DFT results

compound & theory & relative energy (starting structure = 0) [eV] \\
\hline
Si: silicon with 3 O added, structure 657cde & PBEsol & -0.41 \\